First-principles data

Q: What does PBEsol give for cobalt carbodiimide (CoCN₂) in P6₃/mmc, hexagonal (biaxially strained by -2% in the (0001) plane)?
A: The frequency of the lowest Γ-point optical mode (negative values denote imaginary frequencies) is 85.77 cm-1.